Calculated properties

compound  space group  system  theory  ¹³C isotropic hyperfine parameter a_iso [MHz]  ¹³C anisotropic hyperfine parameter b (A∥ = a + 2b) [MHz]  local spin population from Voronoi analysis [electrons]
3C-SiC  F-43m  interstitial C, 3C polytype, charge +1, spin 1/2, about D2 symmetry, nucleus: C with 4 Si at 1.84 to 1.90 Å, 2.79 Å from the atom with the most spin, mean of 4 alike  DD-PBE0 on HSE06 geometries  19.7  3.50  0.034